DFT results

compound	symmetry	case	theory	remark	surface energy per unit area [J m-2]
AlGaS₂Se	Cm	(010) slab, 7.5 Å film	PET-OMat-S+D3(BJ) (machine-learned potential)	-	0.52
AgBaPdZn	R3m	(112̄0) slab, 4.5 Å film	HSE06	doubtful: it includes the strain energy of another functional's geometry	0.64
Sb₃Ti₅	I4/mcm	(101) slab, 4.8 Å film	r²SCAN	-	0.95
Au₃CaSn₃	P2₁/m	(010) slab, 7.0 Å film	PET-MAD-S 1.6 (machine-learned potential)	-	0.60
Ca₂SrTe₃	P3̄m1	(112̄0) slab, 13.6 Å film	PBEsol	-	0.66
Cl₂CsFHg	P2₁/m	(010) slab, 9.0 Å film	MS-B86bl	doubtful: it includes the strain energy of another functional's geometry	-0.02
Cs3AgF4	Immm	(100) surface, 4.0 Å film	WC	doubtful: it includes the strain energy of another functional's geometry	0.19
AgAlHg₂Se₄	I4̄2m	(100) slab, 15.0 Å film	PBEsol+D3	doubtful: it includes the strain energy of another functional's geometry	0.57
TaO2	P21/c	(001) surface, 5.1 Å film	MACE-MPA-0 (machine-learned potential)	-	0.94
GeRuTa	P6̄m2	(112̄0) slab, 10.6 Å film	r2SCAN+rVV10	doubtful: it includes the strain energy of another functional's geometry	2.70
Ag₃Au₂Cu₂	Cmmm	(110) slab, 12.0 Å film	HSE03	doubtful: it includes the strain energy of another functional's geometry	1.00
full-Heusler HfNi2Sn	Fm-3m	(110) surface, 8.8 Å film	r2SCAN+rVV10	-	1.87
PtBi2	Pnnm	(001) surface, 10.4 Å film	r²SCAN	-	0.83
Rb3RhH6	Fm-3m	(110) surface, 6.1 Å film	HSE06	-	0.28
BaPdTe	I41md	(110) surface, 11.4 Å film	PET-OMat-S (machine-learned potential)	-	0.45
CaGe₂NiRu	I4̄m2	(100) slab, 8.0 Å film	vdW-DF-C09	doubtful: it includes the strain energy of another functional's geometry	1.82
Pd2CuSn4	R-3m	(10-11) surface, 3.7 Å film	PET-OMat-S (machine-learned potential)	-	0.60
As₃In₄P	Pmn2₁	(010) slab, 17.1 Å film	HSE06	-	0.53
GaSrZn	P6₃/mmc	(112̄0) slab, 9.1 Å film	PET-OMat-S (machine-learned potential)	-	0.80
WAs2	Cmc21	(010) surface, 5.9 Å film	rev-vdW-DF2	doubtful: it includes the strain energy of another functional's geometry	1.10
SbSe₄Sn₂	Fdd2	(100) slab, 10.4 Å film	r2SCAN+rVV10	doubtful: it includes the strain energy of another functional's geometry	0.40
K2MnGeF6	R-3	(10-10) surface, 3.5 Å film	MACE-MPA-0 (machine-learned potential)	-	0.25
AgAu₂Zn₄	R3̄m	(101̄1) slab, 3.7 Å film	HSEsol	doubtful: it includes the strain energy of another functional's geometry	1.03
Heusler AlCo₂Nb	-	(110) slab, 4.2 Å film	HSE12s	doubtful: it includes the strain energy of another functional's geometry	2.50
GaAl2N3	Cc	(010) surface, 4.7 Å film	HSE06	-	2.30
O₄TaY	I4₁md	(110) slab, 7.3 Å film	PBEsol	-	0.96
CoCuSnBi	P3m1	(11-20) surface, 8.1 Å film	PBEsol	-	1.12
GaSnTi₄	P6̄m2	(112̄0) slab, 9.2 Å film	PBEsol	-	1.70
PrCrO4	I41/amd	(110) surface, 7.7 Å film	PET-OMat-S (machine-learned potential)	-	0.59
Mg6PtAg2	P-3m1	(10-10) surface, 4.1 Å film	PBEsol	-	1.02
CeInPt	P6̄2m	(101̄0) slab, 19.5 Å film	PBEsol	-	1.45
Ir₂NiPd	R3̄m	(112̄0) slab, 5.4 Å film	vdW-DF-cx	doubtful: it includes the strain energy of another functional's geometry	3.26